Simulation summary

PBEsol + Landauer transport predicts that the fcc Rh Σ5(001) twist GB with Ag solute (taking the place of rhodium atoms, 1.38 solute atoms per square nanometre) (remark: the same calculation in r2SCAN missed its lab check on pure metals' clean boundaries; may not be converged) has an excess specific resistance relative to the clean boundary of 0.038 fΩ m², an AR of 0.459 fΩ m², a mean probability of electron backscattering at the interface of 52.1 % and a conductance per area from the Landauer formula of 1.134 ×10¹⁵ S/m².
ωB97M-V/SMD//B3LYP-D4 predicts that the aqueous oxidation of the Si-C bond in SiF3-CH2SiH3, a cluster model of SiC or SiCO, by peracetic acid (3 additional explicit water molecules, 1 M etchant, stepwise oxidation) (remark: this method missed its lab check) has an Eel(reactant complex) − Eel(separated reactants) of -27.9 kJ/mol, an electronic energy of the first transition state relative to the separated reactants (2 Si-O bonds form and H transfer) of 14.6 kJ/mol, an electronic energy of the adduct intermediate relative to the separated reactants of -23.7 kJ/mol and a ΔEel(separated reactants → product complex) of -356.7 kJ/mol.
r²SCAN-D4/SMD//B3LYP-D4 with no outer waters and a literature proton hydration energy predicts that the acid dissociation [Pd(C2H4NO2)(H2O)2]⁺ ⇌ [Pd(C2H4NO2)(OH)(H2O)] + H⁺ in water (ligand, in any protonation state: glycinate) (remark: the same calculation in ωB97M-V/SMD missed its lab check; the method's mean absolute error on like measurements is 4.0 log units; a structure keeps a stray imaginary mode) has a pKa (25 °C) of 4.2.
HISS predicts that a V_S–O pair near the amorphous HfO2/1L MoS2 heterointerface (within 1L MoS2, 1.5 Å away from interface no. 1) (remark: one site in one model; shallow levels aren't counted) has a charge state stable throughout the bandgap of single-layer MoS2 of 0.00 e.
HSE06 predicts that the (Zn_Al + Ca_Al) complex in wurtzite AlN (charge -1, spin 1/2, about Cs symmetry, nucleus: Al with 4 N at 1.88 to 1.90 Å, 3.21 Å from the atom with the most spin) has a ²⁷Al nuclear quadrupole coupling constant (NQCC) of 2.12 MHz, an asymmetry parameter η of 0.24 and a Voronoi spin population of the atom of -0.001 electrons.
r²SCAN on HSE06 geometries gives Al on Y's site next to a vacancy of O in cubic Y2O3 (Ia-3) (charge +1, spin 1/2, on the Y site with 6 O at a mean 2.28 Å, about C1 symmetry) a total net spin on aluminum atoms of 0.02 electrons, a total net spin on oxygen atoms of 0.31 electrons and a total net spin on yttrium atoms of 0.67 electrons.
r2SCAN predicts that an unsupported 3.11-nm-thick nanosheet with (110) faces, made of tetragonal CuAl2 (I4/mcm, No. 140) (29 atomic planes, both surfaces truncated at the Al plane 1.35 Å above the next Al plane, ordered array of 4.9 F adatoms per nm² on the upper surface) has a DOS(EF) normalised by the number of atoms in the conductor of 0.302 states/(eV atom).
r²SCAN+rVV10 gives the etch step (*Si)2(*SiH)SiH + CF3(g) → (*Si)2(*SiH)Si• + CHF3(g) (CF3• taking H) on Si(100)(2×1) with two H atoms per dimer (one on each Si) (1.18 nm² surface cell) a ZPE correction to the activation energy from the adsorbed state of -0.05 eV, a ΔE_ZPE of the transition state vs. separated reactants of -0.05 eV, a ΔZPE_ads (before reaction) of 0.01 eV and a ZPE(separated products) − ZPE(separated reactants) of 0.14 eV.
rev-vdW-DF2 predicts that the reaction SiBrI3* → SiI3* + Br* on Mo/Si-terminated tetragonal MoSi2(110) (remark: this method missed its lab check; the barrier may be too low, as DFT didn't follow the whole path) has an activation energy from the adsorbed reactant of 0.37 eV and an ETS − E(gas-phase reactant) of -2.81 eV.
DD-r²SCAN gives interstitial Ni in alpha-Al2O3 (R-3c) (net spin 2 μB at charge +2 and 1 μB at charge +1) (remark: from an extrapolated curve; such barriers missed their lab check, and real ones can be far lower) an Eb,n (classical, CC diagram, q = +2 before capture) of 1.03 eV.
LAK ΔSCF on r²SCAN geometries predicts that a Zn atom (neighbours O at 1.87, 1.98, 1.99 and 2.10 Å; nearest metal Ga at 2.77 Å) in a-GaZnO (Ga:Zn = 2:1) (defect-free, melt-quenched sample 7) (remark: not checked against measurements; a learned potential made the glass) has a core-electron binding energy shift ΔCEBE of Zn 2p from the Zn mean in the defect-free film of 0.47 eV.
PBEsol ΔSCF on r²SCAN+rVV10 geometries gives a surface O atom (bonded to Ge, and to Hf of the adsorbate; 0.1 Å above the adsorbate-free surface's top heavy atom) beside reacted HfCp(NMe2)3 (turned into C11H24HfN3 (with H from the slab, on O)) on Ge(100)-(2×1) slab with one OH at the same end of every dimer in a row and one H at the opposite end (0.78 nm⁻² coverage) (remark: its lab check passed, but had no case like this; other products may be lower) an O 1s core-level binding energy (CLBE, from the surface's pre-adsorption vacuum level, aligned to one measured peak) of 534.61 eV.
RPBE-D3//r²SCAN+rVV10 gives SiH2(NEt2)2 adsorbed on chlorinated rutile TiO2(110), with 2.6 terminal Cl and 2.6 bridging Cl per nm² (molecularly adsorbed at 0.44 per nm²) (remark: not checked against measurements; the gap nearly closes, so it's sensitive to the cell and method; depends on the slab's thickness; at best metastable, as a reacted form is lower in r2SCAN+rVV10) an adsorption energy (negative if bound) of -1.17 eV.
ωB97M-V//ωB97X-D3(BJ) predicts that the gas-phase dissociative electron attachment e⁻ + ZrCl3(NiPr2) → ZrCl3 + NiPr2⁻ (remark: not checked against measurements) has an Eth (thermochemical, 0 K) of 3.21 eV.
r²SCAN+rVV10 gives zinc blende GaN with Mg on 25% of the cation sites and Ge on 25% of the cation sites (stress-free, one quasi-random Ga24Mg12Ge12N48 cell) a volume per cation site of 23.10 Å^3.
r²SCAN + transition-state theory with r²SCAN vibrations gives the W vacancy at the Si-terminated C11b WSi2(112) surface (outermost atoms shifted to the lowest-energy configuration found without enlarging the as-cut cell) (remark: this method missed its lab check on pure metals' adatoms; its lowest form is Si vacancy plus W vacancy plus Si adatom; a lower path may exist; may depend on the cell's size; this form of the face wouldn't be stable in equilibrium) a log10 D of the defect itself, not weighted by its concentration, in cm²/s at 300 °C along [11-1] of -40.9.